Calculated properties

gas-phase reaction Sc(SH)3 → Sc(SH)2 + SH
functional: a collision-limit estimate on ωB97M-V//PBE0-D3(BJ)
remark: not checked against measurements
log10 of an upper bound on the high-pressure rate constant in s⁻¹ (200 °C): -23.6
log10 of an upper bound on the high-pressure rate constant in s⁻¹ (300 °C): -16.4
log10 of an upper bound on the high-pressure rate constant in s⁻¹ (400 °C): -11.3

gas-phase reaction WF6(NH2Me) → WF6 + MeNH2
functional: a collision-limit estimate on ωB97M(2)//PBE0-D3(BJ)
remark: not checked against measurements
log10 of an upper bound on the high-pressure rate constant in s⁻¹ (200 °C): 11.2
log10 of an upper bound on the high-pressure rate constant in s⁻¹ (300 °C): 12.4

gas-phase reaction Ge(NH2)4 → Ge(NH2)3 + NH2
functional: a collision-limit estimate on PBE0-D3(BJ)
remark: not checked against measurements
log10 of an upper bound on the high-pressure rate constant in s⁻¹ (200 °C): -19.7
log10 of an upper bound on the high-pressure rate constant in s⁻¹ (300 °C): -12.9
log10 of an upper bound on the high-pressure rate constant in s⁻¹ (400 °C): -8.2

the gas-phase reaction ScBr3 → ScBr2 + Br
functional: a collision-limit estimate on r2SCAN-D4//PBE0-D3(BJ)
remark: not checked against measurements
log10 of an upper bound on the high-pressure rate constant in s⁻¹ (200 °C): -31.0
log10 of an upper bound on the high-pressure rate constant in s⁻¹ (300 °C): -22.6
log10 of an upper bound on the high-pressure rate constant in s⁻¹ (400 °C): -16.7

gas-phase reaction Zr(iBu)4 → Zr(iBu)3 + iBu
functional: a collision-limit estimate on PBE0-D3(BJ)
remark: not checked against measurements
log10 of an upper bound on the high-pressure rate constant in s⁻¹ (200 °C): -11.3
log10 of an upper bound on the high-pressure rate constant in s⁻¹ (300 °C): -5.7
log10 of an upper bound on the high-pressure rate constant in s⁻¹ (400 °C): -1.7

gas-phase reaction SiCl3(SH) → SiCl3 + SH
functional: a collision-limit estimate on ωB97M-V//PBE0-D3(BJ)
remark: not checked against measurements
log10 of an upper bound on the high-pressure rate constant in s⁻¹ (200 °C): -24.0
log10 of an upper bound on the high-pressure rate constant in s⁻¹ (300 °C): -16.8
log10 of an upper bound on the high-pressure rate constant in s⁻¹ (400 °C): -11.7

gas-phase reaction In(NH2)(NMe2)2 → In(NH2)(NMe2) + NMe2
functional: a collision-limit estimate on r2SCAN-D4//PBE0-D3(BJ)
remark: not checked against measurements
log10 of an upper bound on the high-pressure rate constant in s⁻¹ (200 °C): -2.1
log10 of an upper bound on the high-pressure rate constant in s⁻¹ (300 °C): 1.7
log10 of an upper bound on the high-pressure rate constant in s⁻¹ (400 °C): 4.3

the gas-phase reaction Sn(NCO)4 → Sn(NCO)3 + NCO
functional: a collision-limit estimate on ωB97M(2)//PBE0-D3(BJ)
remark: not checked against measurements
log10 of an upper bound on the high-pressure rate constant in s⁻¹ (200 °C): -21.7
log10 of an upper bound on the high-pressure rate constant in s⁻¹ (300 °C): -14.7
log10 of an upper bound on the high-pressure rate constant in s⁻¹ (400 °C): -9.8

gas-phase reaction NiCl2(NMe3) → NiCl2 + NMe3
functional: a collision-limit estimate on CCSD(T)//PBE0-D3(BJ)
remark: not checked against measurements; the program warned about an electronic state
log10 of an upper bound on the high-pressure rate constant in s⁻¹ (200 °C): -1.0
log10 of an upper bound on the high-pressure rate constant in s⁻¹ (300 °C): 2.1
log10 of an upper bound on the high-pressure rate constant in s⁻¹ (400 °C): 4.3

gas-phase reaction InF3(CO) → InF3 + CO
functional: a collision-limit estimate on r2SCAN-D4//PBE0-D3(BJ)
remark: not checked against measurements
log10 of an upper bound on the high-pressure rate constant in s⁻¹ (200 °C): 11.1
log10 of an upper bound on the high-pressure rate constant in s⁻¹ (300 °C): 12.0
log10 of an upper bound on the high-pressure rate constant in s⁻¹ (400 °C): 12.7

gas-phase reaction TiBr3 → TiBr2 + Br
functional: a collision-limit estimate on ωB97M(2)//PBE0-D3(BJ)
remark: not checked against measurements
log10 of an upper bound on the high-pressure rate constant in s⁻¹ (200 °C): -23.7
log10 of an upper bound on the high-pressure rate constant in s⁻¹ (300 °C): -16.7
log10 of an upper bound on the high-pressure rate constant in s⁻¹ (400 °C): -11.7

gas-phase reaction As(NHtBu)3 → As(NHtBu)2 + NHtBu
functional: a collision-limit estimate on ωB97M-V//PBE0-D3(BJ)
remark: not checked against measurements
log10 of an upper bound on the high-pressure rate constant in s⁻¹ (200 °C): -8.3
log10 of an upper bound on the high-pressure rate constant in s⁻¹ (300 °C): -3.1
log10 of an upper bound on the high-pressure rate constant in s⁻¹ (400 °C): 0.6

gas-phase reaction InF3(OMe2) → InF3 + Me2O
functional: a collision-limit estimate on PBE0-D3(BJ)
remark: not checked against measurements
log10 of an upper bound on the high-pressure rate constant in s⁻¹ (200 °C): 5.4
log10 of an upper bound on the high-pressure rate constant in s⁻¹ (300 °C): 7.4
log10 of an upper bound on the high-pressure rate constant in s⁻¹ (400 °C): 8.9

the gas-phase reaction ScCp2Me → ScCp2 + Me
functional: a collision-limit estimate on ωB97M-V//PBE0-D3(BJ)
remark: not checked against measurements
log10 of an upper bound on the high-pressure rate constant in s⁻¹ (200 °C): -9.9
log10 of an upper bound on the high-pressure rate constant in s⁻¹ (300 °C): -5.0
log10 of an upper bound on the high-pressure rate constant in s⁻¹ (400 °C): -1.6

the gas-phase reaction WCl2(NH2)4 → WCl(NH2)4 + Cl
functional: a collision-limit estimate on ωB97M(2)//PBE0-D3(BJ)
remark: not checked against measurements
log10 of an upper bound on the high-pressure rate constant in s⁻¹ (200 °C): -9.3
log10 of an upper bound on the high-pressure rate constant in s⁻¹ (300 °C): -4.6
log10 of an upper bound on the high-pressure rate constant in s⁻¹ (400 °C): -1.3

gas-phase reaction WOBr4 → WBr4 + O
functional: a collision-limit estimate on r2SCAN-D4//PBE0-D3(BJ)
remark: not checked against measurements
log10 of an upper bound on the high-pressure rate constant in s⁻¹ (200 °C): -47.7
log10 of an upper bound on the high-pressure rate constant in s⁻¹ (300 °C): -36.4
log10 of an upper bound on the high-pressure rate constant in s⁻¹ (400 °C): -28.5